First-principles data

According to GGA-PBEsol, GeSn3S7Se (R3m) (on the lattice of HfSn3S7Se) has a harmonic mean of the directional hole effective masses of 0.819 m0.

According to PET-OMat-S (machine-learned potential), Nb5Mn4Ru (P4/mmm) (+3% biaxial strain in the (001) plane) has an average volume per atom of 15.4 Å3/atom.